DFT results

isolated Mn⁰–Sb⁰ atom pair, lowest potential curve found, separated-atom asymptote set to zero by scalar-relativistic ωB97M-V (remark: not checked against measurements) -> interaction energy (0.3 Å apart) 8105.5 eV, interaction energy (0.35 Å apart) 5471.6 eV, interaction energy (0.4 Å apart) 3833.2 eV, interaction energy (0.45 Å apart) 2774.1 eV, interaction energy (0.5 Å apart) 2028.0 eV, interaction energy (0.6 Å apart) 1088.0 eV
gaseous AsH2Me, name: methylarsine by binary-encounter-Bethe (BEB) theory on Hartree-Fock orbitals with an ωB97M-V threshold (remark: not checked against measurements) -> electron-impact ionization rate coefficient (Maxwellian electrons, kT = 2 eV) 2.7e-16 m³/s, electron-impact ionization rate coefficient (Maxwellian electrons, kT = 3 eV) 2e-15 m³/s, electron-impact ionization rate coefficient (Maxwellian electrons, kT = 5 eV) 1.2e-14 m³/s, electron-impact ionization rate coefficient (Maxwellian electrons, kT = 10 eV) 6e-14 m³/s
WF6 adsorbed on bare NiAl(110), coverage 1.08 per nm², reacted: split into WF5 (on Al and Ni) and F (on Al), 1 W-F bond opened by rev-vdW-DF2 (remark: the same calculation in r2SCAN+rVV10 missed its lab check; other products may be lower) -> reactive adsorption energy from the gas (negative if exothermic) -1.57 eV
atomic O adsorbed on α-quartz SiO2(0001) with 9.7 F per nm², 0.70 adsorbates per nm² by RPBE-D3//r2SCAN+rVV10 (remark: not checked against measurements; a bond of the surface opens) -> adsorption energy (negative if bound) -1.08 eV, adsorption energy (against half a free O2 molecule) 1.82 eV